Simulation summary

We ran rev-vdW-DF2 on MeCp-precovered Ir(111) (1.9 ligands/nm²) with adsorbed N$_2$H$_4$ (periodic surface cell of 1.61 square nanometres) and found that its shortest N-Ir distance (adsorbate N, surface Ir) is 2.14 Å, its N–H bond distance in the adsorbate is 1.03 Å and its r(N–N) within the adsorbate is 1.46 Å.